First-principles data

In experiments on undoped SiC (4H, P63mc), the band gap is 3.26 eV (indirect). At the GFN1-xTB (tight binding) level, an Ag-for-Si substitution (site 1 of 2) in 4H-carborundum (P6_3mc) (Ag doping level: 25%) shows a calculated maximum bandgap in the neighbourhood of the Fermi energy of 1.530 eV and a calculated energy gap between occupied and unoccupied states of 0.000 eV.